DFT results

Crystal & Symmetry & Method & Volumetric mass density [g cm⁻³] & Cohesive energy [eV per atom] & Density of states at the Fermi level [per eV per atom] \\
\hline
H2MgW3 & C2/m, monoclinic & r2SCAN meta-GGA & 13.61 & 4.95 & 0.202 \\